Compound; System; Functional; Remark; Result
gaseous ReMe; name: methylrhenium; CCSD(T)//ωB97X-D3(BJ); not checked against measurements; "AIE 7.10 eV; VEA 0.49 eV; adiabatic electron affinity Eea 0.64 eV; vertical photodetachment energy of the anion 0.78 eV"
gaseous SiF(OiPr); name: fluoro(isopropoxo)silicon; ωB97M-V//ωB97X-D3(BJ); not checked against measurements; AIE 9.26 eV
gaseous 2-C4F8; name: (E)-octafluoro-2-butene; r2SCAN-D4//ωB97X-D3(BJ); -; AIE 10.47 eV
gaseous ZnCl(OiPr); name: chloro(isopropoxo)zinc; r2SCAN-D4//ωB97X-D3(BJ); "not checked against measurements; the ion is at best metastable"; AIE 9.14 eV
gaseous CrO2Br; name: bromodioxochromium; CCSD(T)//ωB97X-D3(BJ); "not checked against measurements; a large triples correction; spin-contaminated; a ground state's spin is unsure"; AIE 9.86 eV
gaseous Fe(CO)(NO); name: carbonyl(nitrosyl)iron; B2GP-PLYP-D3(BJ)//ωB97X-D3(BJ); "not checked against measurements; a ground state's spin is unsure"; AIE 7.09 eV
gaseous RhOBr; name: bromooxorhodium; B2GP-PLYP-D3(BJ)//ωB97X-D3(BJ); "not checked against measurements; a ground state's spin is unsure"; AIE 9.79 eV
gaseous Si(SiH3)F2; name: difluoro(silyl)silicon; B2GP-PLYP-D3(BJ)//ωB97X-D3(BJ); -; AIE 7.42 eV
gaseous EtCp; name: ethylcyclopentadienyl radical; ωB97M-V//ωB97X-D3(BJ); a ground state's spin is unsure; AIE 7.92 eV
gaseous IrI3; name: iridium triiodide; B2GP-PLYP-D3(BJ)//ωB97X-D3(BJ); "not checked against measurements; a ground state's spin is unsure"; "AIE 7.95 eV; adiabatic electron affinity Eea 3.35 eV"
gaseous CH3CH2N(CH2)CH2CH3; -; ωB97M-V//ωB97X-D3(BJ); not checked against measurements; AIE 5.26 eV
gaseous Zn(NEt2); name: (diethylamido)zinc; CCSD(T)//ωB97X-D3(BJ); "not checked against measurements; the ion is at best metastable"; AIE 7.23 eV
gaseous GaHMe2; name: hydridodimethylgallium; ωB97M-V//ωB97X-D3(BJ); not checked against measurements; AIE 8.92 eV
gaseous WFCl; name: chlorofluorotungsten; ωB97M-V//ωB97X-D3(BJ); "not checked against measurements; a ground state's spin is unsure"; "AIE 8.48 eV; VEA 1.14 eV; adiabatic electron affinity Eea 1.54 eV; vertical photodetachment energy of the anion 2.08 eV"
gaseous ZrF3Cl; name: chlorotrifluorozirconium; r2SCAN-D4//ωB97X-D3(BJ); not checked against measurements; "AIE 11.85 eV; adiabatic electron affinity Eea 0.85 eV; vertical photodetachment energy of the anion 1.99 eV"
gaseous C3F8; name: octafluoropropane; r2SCAN-D4//ωB97X-D3(BJ); -; AIE 11.73 eV